Formula  Space group  System  Functional  Result
Zr2W2S6TeSe  -  ultrathin sheet  GGA-PBEsol  nearest-neighbor distance averaged over all atoms 2.473 Å; distance between the outermost atomic planes 3.525 Å; a-axis lattice constant 6.721 Å; b 11.84 Å; mean Se–neighbor distance (3 nearest neighbors) 2.606 Å; mean Te–neighbor distance (3 nearest neighbors) 2.801 Å
GaVC2  P3m1  -  SevenNet-l3i5 (machine-learned potential)  elastic stiffness c11 274.7 GPa; elastic stiffness c12 222.2 GPa; elastic stiffness c13 104.1 GPa; elastic stiffness c33 126.0 GPa; elastic stiffness c44 29.55 GPa